ordered Sn0.5Ge0.5 (P63mc, hexagonal), (10-10) slab, H-terminated 3.7 Å slab by rev-vdW-DF2 => valence band maximum below the vacuum level 5.00 eV
B1 lead telluride, (001) slab, film thickness 9.8 Å by DFT-LDA => valence band maximum below the vacuum level 4.90 eV [expt.: PbTe (Fm-3m): ionisation energy 5 eV (photoemission threshold)]
lonsdaleite (carbon), (10-10) slab, H-terminated 8.7 Å slab by PBE+D3(BJ) => valence band maximum below the vacuum level 3.05 eV
In2SeS (P63mc), sheet, 3 layers by rVV10 (remark: doubtful) => valence band maximum below the vacuum level 6.11 eV
NaAgClBr (R3m, rhombohedral), (11-20) slab, film thickness 6.1 Å by DFT (PBEsol) => valence band maximum below the vacuum level 5.28 eV
boron nitride, freestanding sheet by HSE06 hybrid DFT => valence band maximum below the vacuum level 6.57 eV
cadmium metasilicate (C2/m, monoclinic), (100) slab, film thickness 20.2 Å by DFT-LDA => valence band maximum below the vacuum level 7.40 eV
zinc-blende InP (F-43m), (110) surface, 10.5 Å film by LAK => valence band maximum below the vacuum level 5.59 eV [expt.: ionisation energy 5.69 eV (zincblende, (110) face, 300 K, photoemission)]
Ga2PBi (R3m, rhombohedral), (11-20) slab, film thickness 4.2 Å by AM05 => valence band maximum below the vacuum level 4.75 eV
hafnium silicate (Cmmm, orthorhombic), (010) slab, film thickness 6.5 Å by HSE06@PBE => valence band maximum below the vacuum level 8.62 eV
In4AlP3Sb2 (R3m, rhombohedral), (11-20) slab, film thickness 8.6 Å by DFT (PBEsol) => valence band maximum below the vacuum level 5.00 eV
BeSiP2, (11-20)-cut slab, slab thickness of about 11 Å, surface indexed in the ordered cell by LAK => valence band maximum below the vacuum level 5.60 eV
Li3Cl2I (I4/mmm, tetragonal), (110) slab, film thickness 13.7 Å by DFT-LDA => valence band maximum below the vacuum level 6.35 eV
Mg2CdZnO4 (P4mm, tetragonal), (110) slab, film thickness 4.4 Å by HSE06@PBE => valence band maximum below the vacuum level 6.32 eV
SnGeTeSe, sheet by PBE+rVV10L (remark: doubtful) => valence band maximum below the vacuum level 4.60 eV
potassium lutetium tetrafluoride (R-3m, rhombohedral), (11-20) slab, film thickness 5.8 Å by DFT (PBEsol) (remark: doubtful) => valence band maximum below the vacuum level 7.74 eV